Simulation summary

harmonic transition-state theory on optB88-vdW//rev-vdW-DF2 predicts that CH₂C(CH₂)N* → CH₂CN* + CH₂* on the Ni/Si-terminated NiSi(111) surface with 2.6 preadsorbed Ni atoms/nm² (1.16 nm² surface supercell) (remark: the same calculation in rev-vdW-DF2 missed its lab check on clean surfaces' barriers; the barrier may be too low, as DFT didn't follow the whole path) has a decadic logarithm of the forward rate coefficient in s⁻¹ at 200 °C of -1.6, a decadic logarithm of the forward rate coefficient in s⁻¹ at 300 °C of 1.1, a decadic logarithm of the forward rate coefficient in s⁻¹ at 400 °C of 3.0 and a 300 °C reverse rate constant per site at unit coverages, log10(k/s⁻¹) of 2.5.
harmonic transition-state theory on RPBE//rev-vdW-DF2 predicts that the reaction Si3H8* → SiH3SiHSiH3* + H* on Si-terminated PtSi(011) (axes b < a < c) precovered with 3.8 CH3 per nm² (1.58 nm² surface supercell) (remark: the reactant is unbound in this method, so this means little) has a decadic logarithm of the forward rate coefficient in s⁻¹ at 200 °C of 9.0, a decadic logarithm of the forward rate coefficient in s⁻¹ at 300 °C of 9.5 and a decadic logarithm of the forward rate coefficient in s⁻¹ at 400 °C of 9.8.
harmonic transition-state theory on rev-vdW-DF2 predicts that the reaction Ru(C2H5)Cp(CO)2* → RuCp(CO)2* + C2H5* on Ru(10-15) precovered with 8.9 O per nm² (1.69 nm² surface supercell) (remark: this method missed its lab check on clean surfaces' barriers; the layer rearranges into a higher form than its reference, and a lower one may exist; the layer has a lower arrangement that the search missed; the program warned about an electronic state; the search may have missed a lower arrangement of the layer; may be too fast, as any rise to the separated fragments isn't counted) has a decadic logarithm of the forward rate coefficient in s⁻¹ at 200 °C of 2.5, a decadic logarithm of the forward rate coefficient in s⁻¹ at 300 °C of 4.6 and a decadic logarithm of the forward rate coefficient in s⁻¹ at 400 °C of 6.0.
harmonic transition-state theory on optB88-vdW//rev-vdW-DF2 gives the reaction Al(hfac)* → Al* + hfac* on Al/Cu-terminated θ-CuAl2(101) (hfac: hexafluoroacetylacetonate) (remark: the same calculation in rev-vdW-DF2 missed its lab check on barriers; a much lower path may exist) a decadic logarithm of the forward rate coefficient in s⁻¹ at 200 °C of 0.1, a decadic logarithm of the forward rate coefficient in s⁻¹ at 300 °C of 2.5 and a decadic logarithm of the forward rate coefficient in s⁻¹ at 400 °C of 4.2.
harmonic transition-state theory on rev-vdW-DF2 gives the reaction HiPr-amd* → iPr-amd* + H* on Al/Cu-terminated η2-CuAl(001) (axes b < c < a) (HiPr-amd: N,N'-diisopropylacetamidine, iPr-amd: N,N'-diisopropylacetamidinate) (remark: this method missed its lab check on barriers; the barrier may be far too high, as the path may not begin at the reactant's lowest pose) a decadic logarithm of the forward rate coefficient in s⁻¹ at 200 °C of 5.5, a decadic logarithm of the forward rate coefficient in s⁻¹ at 300 °C of 7.1, a decadic logarithm of the forward rate coefficient in s⁻¹ at 400 °C of 8.2, a 300 °C reverse rate constant per site at unit coverages, log10(k/s⁻¹) of 1.3 and a common logarithm of the reaction probability per molecule striking the surface from the gas at 300 °C of 0.0.
harmonic transition-state theory on RPBE//rev-vdW-DF2 predicts that the reaction CpH* → (Cp)* + H* on Al-terminated NiAl(100) has a decadic logarithm of the forward rate coefficient in s⁻¹ at 200 °C of 3.6, a decadic logarithm of the forward rate coefficient in s⁻¹ at 300 °C of 5.5, a decadic logarithm of the forward rate coefficient in s⁻¹ at 400 °C of 6.8, a 300 °C reverse rate constant per site at unit coverages, log10(k/s⁻¹) of 3.1 and a common logarithm of the reaction probability per molecule striking the surface from the gas at 300 °C of -0.1.
harmonic transition-state theory on RPBE//rev-vdW-DF2 gives the reaction Pt(MeCp)(CH3)* → Pt(CH3)* + (MeCp)* on Pt(111) (remark: an adsorbate's ring lies on the surface, and has nearly left its metal) a decadic logarithm of the forward rate coefficient in s⁻¹ at 200 °C of 7.6, a decadic logarithm of the forward rate coefficient in s⁻¹ at 300 °C of 8.6 and a decadic logarithm of the forward rate coefficient in s⁻¹ at 400 °C of 9.3.
harmonic transition-state theory on rev-vdW-DF2 predicts that CH₂CH(a) → CH₂(a) + CH(a), CoSi₂(110), Co/Si termination (remark: this method missed its lab check on barriers) has a decadic logarithm of the forward rate coefficient in s⁻¹ at 200 °C of 1.1, a decadic logarithm of the forward rate coefficient in s⁻¹ at 300 °C of 3.1, a decadic logarithm of the forward rate coefficient in s⁻¹ at 400 °C of 4.6 and a 300 °C reverse rate constant per site at unit coverages, log10(k/s⁻¹) of 2.3.
harmonic transition-state theory on r2SCAN+rVV10//rev-vdW-DF2 gives the reaction Rh(C2H4)2(Cp)* → Rh(C2H4)(Cp)* + C2H4* on Rh(100) (remark: the same calculation in rev-vdW-DF2 missed its lab check on barriers; an adsorbate's ring lies on the surface, and has nearly left its metal; an earlier saddle may be higher) a decadic logarithm of the forward rate coefficient in s⁻¹ at 200 °C of 13.0, a decadic logarithm of the forward rate coefficient in s⁻¹ at 300 °C of 13.0 and a decadic logarithm of the forward rate coefficient in s⁻¹ at 400 °C of 12.9.
harmonic transition-state theory on r2SCAN+rVV10//rev-vdW-DF2 gives the reaction SiH3CH3* → SiH2CH3* + H* on Si-terminated Mo3Si(110) precovered with 3.0 CO per nm² (1.35 nm² cell) (remark: the same calculation in rev-vdW-DF2 missed its lab check on clean surfaces' barriers) a decadic logarithm of the forward rate coefficient in s⁻¹ at 200 °C of 11.6, a decadic logarithm of the forward rate coefficient in s⁻¹ at 300 °C of 11.7, a decadic logarithm of the forward rate coefficient in s⁻¹ at 400 °C of 11.8, a 300 °C reverse rate constant per site at unit coverages, log10(k/s⁻¹) of 10.1 and a log10 γ (reaction probability per gas-phase collision with the surface, no blocking by the layer, 300 °C) of 0.0.
harmonic transition-state theory on rev-vdW-DF2 predicts that the reaction CH3Br* → CH3* + Br* on Si-terminated Mo5Si3(110) (remark: this method missed its lab check on barriers) has a decadic logarithm of the forward rate coefficient in s⁻¹ at 200 °C of 10.5, a decadic logarithm of the forward rate coefficient in s⁻¹ at 300 °C of 11.1, a decadic logarithm of the forward rate coefficient in s⁻¹ at 400 °C of 11.6, a 300 °C reverse rate constant per site at unit coverages, log10(k/s⁻¹) of -4.3 and a common logarithm of the reaction probability per molecule striking the surface from the gas at 300 °C of -0.1.
harmonic transition-state theory on optB88-vdW//rev-vdW-DF2 gives the reaction Hf(CH3)2(Cp)* → Hf(CH3)(Cp)* + CH3* on Hf/N-terminated HfN(100) (remark: the same calculation in rev-vdW-DF2 missed its lab check on barriers; the saddle has no imaginary mode on a rigid slab) a decadic logarithm of the forward rate coefficient in s⁻¹ at 200 °C of 5.8, a decadic logarithm of the forward rate coefficient in s⁻¹ at 300 °C of 7.0, a decadic logarithm of the forward rate coefficient in s⁻¹ at 400 °C of 7.8 and a 300 °C reverse rate constant per site at unit coverages, log10(k/s⁻¹) of 6.9.
harmonic transition-state theory on optB88-vdW//rev-vdW-DF2 predicts that the formation of CH₂* and O* from HCHO* on the Mo(110) slab with EtCp preadsorbed at a surface density of 2.3 nm⁻² (1.75 nm² surface supercell) (remark: the same calculation in rev-vdW-DF2 missed its lab check on clean surfaces' barriers) has a decadic logarithm of the forward rate coefficient in s⁻¹ at 200 °C of 8.6, a decadic logarithm of the forward rate coefficient in s⁻¹ at 300 °C of 9.4, a decadic logarithm of the forward rate coefficient in s⁻¹ at 400 °C of 10.0 and a 300 °C reverse rate constant per site at unit coverages, log10(k/s⁻¹) of -4.7.
harmonic transition-state theory on RPBE//rev-vdW-DF2 predicts that Ta(CH₃O)(NH₂)* + CH₃O* formation from Ta(CH₃O)₂(NH₂)* on the (101̄1) plane of ε-TaN with a terminating N layer has a decadic logarithm of the forward rate coefficient in s⁻¹ at 200 °C of 9.6, a decadic logarithm of the forward rate coefficient in s⁻¹ at 300 °C of 10.3, a decadic logarithm of the forward rate coefficient in s⁻¹ at 400 °C of 10.8 and a 300 °C reverse rate constant per site at unit coverages, log10(k/s⁻¹) of 5.8.
harmonic transition-state theory on optB88-vdW//rev-vdW-DF2 predicts that the transfer of one fluorine atom from RhF₃* to the surface, leaving RhF₂*, on Cl-modified RhAl(110) (Al/Rh-terminated, 3.0 preadsorbed Cl/nm²) (1.01 nm² surface supercell) (remark: the same calculation in rev-vdW-DF2 missed its lab check on clean surfaces' barriers; the saddle has no imaginary mode on a rigid slab; the saddle is mainly another motion than the bond's breaking; further bonds break past the saddle) has a decadic logarithm of the forward rate coefficient in s⁻¹ at 200 °C of 10.1, a decadic logarithm of the forward rate coefficient in s⁻¹ at 300 °C of 10.8, a decadic logarithm of the forward rate coefficient in s⁻¹ at 400 °C of 11.3 and a 300 °C reverse rate constant per site at unit coverages, log10(k/s⁻¹) of 7.2.
harmonic transition-state theory on r2SCAN+rVV10//rev-vdW-DF2 gives the fragmentation of surface-bound Ru(cyclo[C(CH₂CH₂)CHCHCHCH]) into Ru and cyclo[C(CH₂CH₂)CHCHCHCH] adsorbates on the (110) face of RuAl (Al/Ru-terminated) (remark: the same calculation in rev-vdW-DF2 missed its lab check on barriers; the saddle has no imaginary mode on a rigid slab; a much lower path may exist; DFT didn't follow the whole path; the slab's lower magnetic state isn't used) a decadic logarithm of the forward rate coefficient in s⁻¹ at 200 °C of -4.8, a decadic logarithm of the forward rate coefficient in s⁻¹ at 300 °C of -1.6, a decadic logarithm of the forward rate coefficient in s⁻¹ at 400 °C of 0.6 and a 300 °C reverse rate constant per site at unit coverages, log10(k/s⁻¹) of 4.9.
harmonic transition-state theory on RPBE//rev-vdW-DF2 predicts that the reaction SiFI2* → SiI2* + F* on Si-terminated ZrSi2(021) (axes c < a < b) has a decadic logarithm of the forward rate coefficient in s⁻¹ at 200 °C of 3.5, a decadic logarithm of the forward rate coefficient in s⁻¹ at 300 °C of 5.0, a decadic logarithm of the forward rate coefficient in s⁻¹ at 400 °C of 6.1 and a 300 °C reverse rate constant per site at unit coverages, log10(k/s⁻¹) of 2.6.
harmonic transition-state theory on rev-vdW-DF2 gives the reaction TaCl₅* → TaCl₄* + Cl* on Al-terminated Al₃Ta(110) precovered with 3.6 CH₃CH(CH₂)CH₃ per nm² (1.4 nm² surface supercell) (remark: this method missed its lab check on clean surfaces' barriers; the layer rearranges into a higher form than its reference, and a lower one may exist; may be too fast, as any rise to the separated fragments isn't counted) a decadic logarithm of the forward rate coefficient in s⁻¹ at 200 °C of 9.2, a decadic logarithm of the forward rate coefficient in s⁻¹ at 300 °C of 9.8, a decadic logarithm of the forward rate coefficient in s⁻¹ at 400 °C of 10.2 and a log10 γ (reaction probability per gas-phase collision with the surface, no blocking by the layer, 300 °C) of -5.1.
harmonic transition-state theory on rev-vdW-DF2 predicts that the surface reaction CoH(ads) + H(ads) → Co(ads) + H₂(ads) on Co(0001) (remark: this method missed its lab check on barriers; the saddle is only one stage's, and another may be higher; DFT didn't follow the whole path) has a log10(k_f/s⁻¹) at 300 °C, per site at unit coverages of 5.5 and a log10(k_f/s⁻¹) at 400 °C, per site at unit coverages of 6.8.
harmonic transition-state theory on RPBE//rev-vdW-DF2 gives IrCl(ads) → Ir(ads) + Cl(ads) on N-covered Ir(111) (3.9 N atoms/nm²) (1.03 nm² surface supercell) a decadic logarithm of the forward rate coefficient in s⁻¹ at 200 °C of -4.8, a decadic logarithm of the forward rate coefficient in s⁻¹ at 300 °C of -1.8, a decadic logarithm of the forward rate coefficient in s⁻¹ at 400 °C of 0.4 and a 300 °C reverse rate constant per site at unit coverages, log10(k/s⁻¹) of 9.8.
harmonic transition-state theory on RPBE//rev-vdW-DF2 gives the reaction AlH2(MeCp)* → AlH2* + (MeCp)* on Al-terminated D023-ZrAl3(110) a decadic logarithm of the forward rate coefficient in s⁻¹ at 200 °C of 7.3, a decadic logarithm of the forward rate coefficient in s⁻¹ at 300 °C of 8.4, a decadic logarithm of the forward rate coefficient in s⁻¹ at 400 °C of 9.2, a 300 °C reverse rate constant per site at unit coverages, log10(k/s⁻¹) of 10.1 and a common logarithm of the reaction probability per molecule striking the surface from the gas at 300 °C of 0.0.
harmonic transition-state theory on RPBE//rev-vdW-DF2 gives the surface step Co(CO)₄(ads) → Co(CO)₃(ads) + CO(ads) on Co/Si-terminated CoSi(100) with a preadsorbed H coverage of 12.8 nm⁻² (1.17 nm² surface supercell) (remark: the layer rearranges into a higher form than its reference, and a lower one may exist; it may split as it lands; may be too fast, as any rise to the separated fragments isn't counted; further bonds break past the saddle; the reactant is unbound in this method, so this means little) a decadic logarithm of the forward rate coefficient in s⁻¹ at 200 °C of 9.4, a decadic logarithm of the forward rate coefficient in s⁻¹ at 300 °C of 10.2 and a decadic logarithm of the forward rate coefficient in s⁻¹ at 400 °C of 10.7.
harmonic transition-state theory on RPBE//rev-vdW-DF2 gives the reaction Mo(NH3)P(PF3)2* → Mo(NH3)(PF3)2* + P* on Mo/N-terminated β-Mo2N(001) (remark: only an estimate, as no saddle converged) a decadic logarithm of the forward rate coefficient in s⁻¹ at 200 °C of 6.5, a decadic logarithm of the forward rate coefficient in s⁻¹ at 300 °C of 7.5, a decadic logarithm of the forward rate coefficient in s⁻¹ at 400 °C of 8.2 and a 300 °C reverse rate constant per site at unit coverages, log10(k/s⁻¹) of 11.6.
harmonic transition-state theory on RPBE//rev-vdW-DF2 predicts that the reaction SiH3N(CH3)2* → SiH2N(CH3)2* + H* on Si-terminated tetragonal MoSi2(112) precovered with 8.1 CO per nm² (1.24 nm² cell) (remark: the surface itself rearranges; the layer rearranges into a lower form than its reference; the layer has a lower arrangement that the search missed; counts from the reactant's rearranged layer; the top may be too high, as its layer is in a higher form than the reactant's; may include a further rebuilding of the surface; only an estimate, as no saddle converged; may be too fast, as any rise to the separated fragments isn't counted; the reactant is unbound in this method, so this means little) has a decadic logarithm of the forward rate coefficient in s⁻¹ at 200 °C of 1.5, a decadic logarithm of the forward rate coefficient in s⁻¹ at 300 °C of 3.4 and a decadic logarithm of the forward rate coefficient in s⁻¹ at 400 °C of 4.8.
harmonic transition-state theory on r2SCAN+rVV10//rev-vdW-DF2 predicts that formation of cyclo[CCCHCHCHCH]* and H* from cyclo[CCHCHCHCHCH]* on the Ti₅Si₃(0001) facet with Si/Ti termination (remark: the same calculation in rev-vdW-DF2 missed its lab check on barriers; run without spin, with rev-vdW-DF2's change with spin added; the program warned about an electronic state) has a decadic logarithm of the forward rate coefficient in s⁻¹ at 200 °C of 7.9, a decadic logarithm of the forward rate coefficient in s⁻¹ at 300 °C of 8.8, a decadic logarithm of the forward rate coefficient in s⁻¹ at 400 °C of 9.5 and a 300 °C reverse rate constant per site at unit coverages, log10(k/s⁻¹) of -6.5.
harmonic transition-state theory on r2SCAN+rVV10//rev-vdW-DF2 gives the reaction cyclo[CH(SiH)CHCHCHCH]* → cyclo[CH(Si)CHCHCHCH]* + H* on Si/Ti-terminated C54-TiSi2(131) (axes a < b < c) (remark: the same calculation in rev-vdW-DF2 missed its lab check on barriers) a decadic logarithm of the forward rate coefficient in s⁻¹ at 200 °C of 9.7, a decadic logarithm of the forward rate coefficient in s⁻¹ at 300 °C of 10.3, a decadic logarithm of the forward rate coefficient in s⁻¹ at 400 °C of 10.8 and a 300 °C reverse rate constant per site at unit coverages, log10(k/s⁻¹) of 10.3.
harmonic transition-state theory on rev-vdW-DF2 predicts that the elementary step SiI₂N(CH₃)₂* → SiIN(CH₃)₂* + I* on the Si-terminated (210) surface of HfSi (cell with b < c < a) (remark: this method missed its lab check on barriers; no saddle, as the path falls straight to the products) has a decadic logarithm of the forward rate coefficient in s⁻¹ at 200 °C of 11.5, a decadic logarithm of the forward rate coefficient in s⁻¹ at 300 °C of 11.7, a decadic logarithm of the forward rate coefficient in s⁻¹ at 400 °C of 11.8 and a 300 °C reverse rate constant per site at unit coverages, log10(k/s⁻¹) of 9.1.
harmonic transition-state theory on optB88-vdW//rev-vdW-DF2 predicts that the reaction ScCp3* → Sc(cyclo[CCHCHCHCH])Cp2* + H* on Al/Sc-terminated Al3Sc(111) precovered with 2.5 (Cp) per nm² (2.03 nm² surface supercell) (remark: the same calculation in rev-vdW-DF2 missed its lab check on clean surfaces' barriers; the surface itself rearranges; an adsorbed state may be short-lived; only an estimate, as no saddle converged; may be too fast, as any rise to the separated fragments isn't counted) has a decadic logarithm of the forward rate coefficient in s⁻¹ at 200 °C of 6.0, a decadic logarithm of the forward rate coefficient in s⁻¹ at 300 °C of 7.3 and a decadic logarithm of the forward rate coefficient in s⁻¹ at 400 °C of 8.3.
harmonic transition-state theory on rev-vdW-DF2 predicts that the reaction IrCl* → Ir* + Cl* on Al/Ir-terminated IrAl(110) precovered with 6.8 Al(CH3) per nm² (1.02 nm² cell) (remark: this method missed its lab check on clean surfaces' barriers; only an estimate, as no saddle converged) has a decadic logarithm of the forward rate coefficient in s⁻¹ at 200 °C of -8.1, a decadic logarithm of the forward rate coefficient in s⁻¹ at 300 °C of -4.4 and a decadic logarithm of the forward rate coefficient in s⁻¹ at 400 °C of -1.8.
harmonic transition-state theory on rev-vdW-DF2 predicts that splitting of chemisorbed CH₃CH₂CH₂ into adsorbed CH₃CH₂CH and a hydrogen adatom on Al-terminated Ni₂Al₃(101̄1) (remark: this method missed its lab check on barriers) has a decadic logarithm of the forward rate coefficient in s⁻¹ at 200 °C of -0.7, a decadic logarithm of the forward rate coefficient in s⁻¹ at 300 °C of 1.7, a decadic logarithm of the forward rate coefficient in s⁻¹ at 400 °C of 3.3 and a 300 °C reverse rate constant per site at unit coverages, log10(k/s⁻¹) of 1.0.